DFT results

* KGaO2 (P212121): PBEsol density 3.91 g/cm³ [experimental value: KGaO2 (Pbca): density 3.78 g/cm³]
* Na2PbGe2O7 (C2/c): r2SCAN calculated least direct gap 1.90 eV
* PdPt4Ga3 (Pbam): PBE density 14.92 g/cm³, cohesive energy 4.79 eV/atom, states at Fermi level 0.39 per eV per atom
* La2CrVO6 (P21/c): r²SCAN+U density 6.61 g/cm³, energy above competing phases 0 meV/atom